Calculations on an O atom (neighbours Ga at 1.81 Å (which has 4 O), Zn at 1.95 Å (4 O), In at 2.06 Å (4 O); 2.67 Å from the defect) at an O vacancy (charge +1; the missing O was bonded to 2 In and 1 Zn; nearest metals In at 1.9 Å, In at 1.9 Å, Zn at 2.9 Å, Zn at 3.4 Å and Ga at 3.6 Å) in amorphous InGaZnO$_4$ with DFT (r2SCAN) (remark: not checked against measurements; a learned potential made the glass; this form is never the stable one in HSE06) yield an isotropic component of the ¹⁷O hyperfine tensor of -41.9 MHz, a smallest-magnitude ¹⁷O A-tensor principal component of -28.7 MHz, a principal ¹⁷O hyperfine coupling constant of intermediate magnitude of -28.8 MHz and a largest-magnitude principal value of the ¹⁷O hyperfine tensor of -68.3 MHz.